Simulation summary

When SnSi5C6 in P3m1 (+1.5% uniaxial strain parallel to [0001]) is calculated with MACE-MPA-0 (machine-learned potential), the energy relative to the unstrained cell is 3.309 meV/atom and the uniaxial stress, positive in tension is 6.129 GPa.
We ran PBEsol on Mn4HgPb in P-6m2 (+2.4% biaxial strain in the (10-10) plane, other dimensions held) (remark: doubtful) and found that its energy relative to the unstrained cell is 10.12 meV/atom.